First-principles data

Within RPBE ΔSCF on r²SCAN+rVV10 geometries, a surface Al atom (bonded to 6 Ru and 4 Al, and to Ru of the adsorbate; level with the adsorbate-free surface's top heavy atom; one of 2 alike) beside reacted (benzene)(1,3-cyclohexadiene)ruthenium (split into C12H13Ru (on Al and Ru) and H (on Ru)) on clean (110) surface of RuAl (at a coverage of 1.00/nm²) (remark: its lab check passed, but had no case like this; other products may be lower) is found to have a binding energy offset of the aluminum 2p3/2 photoemission peak from the substrate's own peak of 0.29 eV. A surface Al atom (bonded to 3 O, and to Cl of the adsorbate; 0.4 Å above the adsorbate-free surface's top heavy atom; one of 3 alike) beside intact adsorbed AlCl3 on bare (0001) surface of α-Al2O3 (at a coverage of 0.73/nm²) was studied in PBEsol ΔSCF on r²SCAN+rVV10 geometries (remark: its lab check passed, but had no case like this), where its binding energy offset of the aluminum 2p3/2 photoemission peak from the substrate's own peak equals 0.50 eV. A surface Al atom (bonded to 6 Ni and 3 Al, and to F of the adsorbate; 0.1 Å above the adsorbate-free surface's top heavy atom) beside reacted WF6 (split into F5W (on Al and Ni) and F (on Al)) on clean (110) surface of NiAl (at a coverage of 1.08/nm²) was studied in r²SCAN ΔSCF on r²SCAN+rVV10 geometries (remark: its lab check passed, but had no case like this; other products may be lower), where its binding energy offset of the aluminum 2p3/2 photoemission peak from the substrate's own peak equals 0.51 eV, its Al 2p3/2 CLS in the initial-state approximation, relative to the substrate peak equals 0.50 eV and its relaxation contribution to the Al 2p3/2 chemical shift with respect to the substrate peak equals 0.01 eV. Within r²SCAN ΔSCF on r²SCAN+rVV10 geometries, an Al atom (bonded to 3 N, and to O of the surface) of intact adsorbed Al(NMe2)3 on α-cristobalite SiO2 (101) with silanol number αOH = 4.9 nm⁻² (single silanols) (at a coverage of 0.61/nm²) (remark: not checked against measurements; at best metastable, as a reacted form is lower) is found to have a core-level Al 2p3/2 binding-energy shift (relative to Al bonded to 3 N in gaseous Al(NMe2)3) of 0.50 eV, an initial-state part of the Al 2p3/2 shift (relative to Al bonded to 3 N in gaseous Al(NMe2)3) of 1.03 eV and a final-state (screening) part of the Al 2p3/2 shift (relative to Al bonded to 3 N in gaseous Al(NMe2)3) of -0.53 eV. A surface Al atom (bonded to F and 3 N; 1.8 Å below the surface's top heavy atom; one of 6 alike) of AlN(0001) with a 3:4 ratio of adsorbed F to top-layer Al was studied in PBEsol ΔSCF on r²SCAN+rVV10 geometries (remark: its lab check passed, but had no case like this; the slab has an unscreened polarization field; the slab's own field lowers the top's lines by roughly 0.55 eV against the substrate's), where its binding energy offset of the aluminum 2p3/2 photoemission peak from the substrate's own peak equals 0.60 eV. Within r²SCAN ΔSCF on r²SCAN+rVV10 geometries, an Al atom (bonded to 2 C and Cl, and to N of the surface) of intact adsorbed AlMe2Cl on NH2/H-terminated Si(100)-(2×1) (one of each per dimer, all NH2 on the same side of the dimer row) (at a coverage of 0.85/nm²) (remark: not checked against measurements) is found to have an Al 2p3/2 core-level shift (CLS) referenced to Al coordinated by 2 C and Cl in the free AlMe2Cl molecule of -3.10 eV, an initial-state part of the Al 2p3/2 shift (relative to Al bonded to 2 C and Cl in gaseous AlMe2Cl) of -1.56 eV and a final-state (screening) part of the Al 2p3/2 shift (relative to Al bonded to 2 C and Cl in gaseous AlMe2Cl) of -1.54 eV. An Al atom (bonded to 3 C, and to O of the surface) of intact adsorbed AlEt3 on O-covered Ir(111) (0.25 ML, fcc sites, 2×2) (at a coverage of 0.98/nm²) was studied in r²SCAN ΔSCF on r²SCAN+rVV10 geometries (remark: not checked against measurements; at best metastable, as a reacted form is lower), where its core-level Al 2p3/2 binding-energy shift (relative to Al bonded to 3 C in gaseous AlEt3, after adding the adsorbate-free surface's work function) equals -1.67 eV, its initial-state part of the Al 2p3/2 shift (relative to Al bonded to 3 C in gaseous AlEt3, after adding the adsorbate-free surface's work function) equals 0.52 eV and its final-state (screening) part of the Al 2p3/2 shift (relative to Al bonded to 3 C in gaseous AlEt3, after adding the adsorbate-free surface's work function) equals -2.19 eV. An Al atom (bonded to 2 C and Cl, and to O of the surface) of intact adsorbed AlMe2Cl on hydroxylated monoclinic HfO2(-111) surface (2.3 terminal OH/nm², 2.3 bridging OH/nm²) (at a coverage of 0.76/nm²) was studied in r²SCAN ΔSCF on r²SCAN+rVV10 geometries (remark: not checked against measurements), where its Al 2p3/2 core-level shift (CLS) referenced to Al coordinated by 2 C and Cl in the free AlMe2Cl molecule equals -2.31 eV, its initial-state part of the Al 2p3/2 shift (relative to Al bonded to 2 C and Cl in gaseous AlMe2Cl) equals -1.06 eV and its final-state (screening) part of the Al 2p3/2 shift (relative to Al bonded to 2 C and Cl in gaseous AlMe2Cl) equals -1.25 eV. An Al atom (bonded to 3 O) of gaseous triethoxoaluminium (Al(OEt)3) (free gas-phase molecule) was studied in PBEsol ΔSCF on r²SCAN+rVV10 geometries (remark: its lab check passed, but lacked some of these elements), where its Al 2p3/2 binding energy shift relative to Al bonded to 3 Cl in gas-phase AlCl3 equals -2.53 eV. An Al atom (bonded to 3 Br) of gaseous aluminium tribromide (AlBr3) (free gas-phase molecule) was studied in RPBE ΔSCF on r²SCAN+rVV10 geometries (remark: its lab check passed, but lacked some of these elements), where its Al 2p3/2 binding energy shift relative to Al bonded to 3 Cl in gas-phase AlCl3 equals -0.42 eV. An Al atom (bonded to 3 C, and to 3 Mo of the surface) of intact adsorbed AlEt3 on bare Mo(110) slab (at a coverage of 0.89/nm²) was studied in r²SCAN ΔSCF on r²SCAN+rVV10 geometries (remark: not checked against measurements; at best metastable, as a reacted form is lower), where its core-level Al 2p3/2 binding-energy shift (relative to Al bonded to 3 C in gaseous AlEt3, after adding the adsorbate-free surface's work function) equals -2.29 eV, its initial-state part of the Al 2p3/2 shift (relative to Al bonded to 3 C in gaseous AlEt3, after adding the adsorbate-free surface's work function) equals 0.63 eV and its final-state (screening) part of the Al 2p3/2 shift (relative to Al bonded to 3 C in gaseous AlEt3, after adding the adsorbate-free surface's work function) equals -2.92 eV. An Al atom (bonded to 3 Cl, and to Ru of the surface) of intact adsorbed AlCl3 on Ru(0001)-(1×1)-H with H in all fcc hollows (at a coverage of 0.99/nm²) was studied in r²SCAN ΔSCF on r²SCAN+rVV10 geometries (remark: not checked against measurements), where its aluminum 2p3/2 core-electron binding energy shift (ΔCEBE) from Al bonded to 3 Cl in gaseous AlCl3, after addition of the work function of the surface without adsorbate equals -3.97 eV, its aluminum 2p3/2 chemical shift (initial-state part, relative to aluminum bonded to 3 Cl in AlCl3 vapour, after adding the work function of the surface without adsorbates) equals -1.39 eV and its final-state (FS) term of the Al 2p3/2 CLS (ref. Al bound to 3 Cl in AlCl3 gas, adsorbate-free surface WF added) equals -2.58 eV.